When BiRuZrLi [F-43m, No. 216] is calculated with DFT (PBEsol), the mean electron mass is 0.34 electron masses.